- gadolinium tantalate (GdTaO4) (space group No. 13), (010) surface: HSE06, as a correction to r2SCAN+rVV10 ionisation energy by HSE06 8.54 eV, electron affinity by HSE06 at the most stable face 2.88 eV
- CdAlSbTe (space group No. 31), (010) surface: HSE06, as a correction to r2SCAN+rVV10 ionisation energy by HSE06 5.14 eV, electron affinity by HSE06 at the most stable face 3.09 eV
- ordered Ga0.5Al0.5P (space group No. 115), (100) surface: HSE06, as a correction to r2SCAN+rVV10 ionisation energy by HSE06 5.97 eV, electron affinity by HSE06 at the most stable face 3.70 eV
- SrNb2O4 (space group No. 57), (001) surface, against: GaN: HSE06, as a correction to r2SCAN ionisation energy by HSE06 3.40 eV, electron affinity by HSE06 1.54 eV
- ordered SiTe0.25Se0.75 (space group No. 31), (001) surface: HSE06, as a correction to r2SCAN+rVV10 ionisation energy by HSE06 4.46 eV, electron affinity by HSE06 4.11 eV
- TlTbSe2 (space group R-3m), (10-14) surface, against: GaAs: HSE06, as a correction to r2SCAN+rVV10 (remark: 4f levels left out) ionisation energy by HSE06 4.28 eV, electron affinity by HSE06 2.54 eV
- CaSmAlO4 (space group No. 107), (110) surface: HSE06, as a correction to r2SCAN+rVV10 (remark: 4f levels left out) ionisation energy by HSE06 7.21 eV, electron affinity by HSE06 at the most stable face 2.39 eV
- LiGaMo2O8 (space group No. 2), (10-1) surface: HSE06, as a correction to r2SCAN+rVV10 (remark: about 0.5 eV more on a face of like energy) ionisation energy by HSE06 9.21 eV, electron affinity by HSE06 4.41 eV